Computed values

vdW-DF-cx run on In2AlAs2Sb (I-4m2) finished: calculated band gap = 0.0 eV
GFN1-xTB (tight binding) run on ordered Sn0.5Ge0.5 (P-6m2), -0.75% strain applied along the [0001] axis finished: mean atomic volume = 28 Å³ per atom
r2SCAN+D3(BJ) run on B2F8Ta (C2/m) finished: ΔHf = -2.5 eV atom⁻¹
GGA-PBEsol run on C3Ti2W2 (Imm2) finished: compression modulus = 288 GPa